1. orthorhombic palladium diselenide in Pbca, free holes: r2SCAN + SOC (remark: The undoped crystal's own electrons and holes change the coefficient by 10 μV/K or more up to 10²⁰ per cm³ at 300 K, up to 10²⁰ at 600 K and up to 10²⁰ at 900 K, and the second set's often at heavier doping and lower temperature too. Those values, of which some even have their sign reversed, hang on the overlap, and on giving electrons and holes the same relaxation time. r2SCAN can close a real gap. HSE06 gives these bands a gap of 0.57 eV) S at carrier concentration 1e+18 cm⁻³ and T = 600 K -36 uV/K, S at carrier concentration 1e+19 cm⁻³ and T = 600 K -27 uV/K, S at carrier concentration 1e+20 cm⁻³ and T = 600 K 59 uV/K, S at carrier concentration 1e+21 cm⁻³ and T = 600 K 47 uV/K
2. BiSnSbO<sub>6</sub> in P-31c: r2SCAN Sb–O nearest-neighbor distance 1.99 Å, Sn–O nearest-neighbor distance 2.07 Å, Bi–O nearest-neighbor distance 2.40 Å
3. CaPtTeO<sub>6</sub> in P312: r2SCAN one-dimensional r.m.s. amplitude of vibration of calcium atoms at 298 K 0.080 Å, one-dimensional r.m.s. amplitude of vibration of platinum atoms at 298 K 0.059 Å, one-dimensional r.m.s. amplitude of vibration of tellurium atoms at 298 K 0.061 Å, one-dimensional r.m.s. amplitude of vibration of oxygen atoms at 298 K 0.082 Å
4. Cu<sub>2</sub>NiSiS<sub>4</sub> in Fmm2: r2SCAN average on-site harmonic force constant for copper 78 N/m, average on-site harmonic force constant for nickel 111 N/m, average on-site harmonic force constant for silicon 262 N/m, average on-site harmonic force constant for sulfur 176 N/m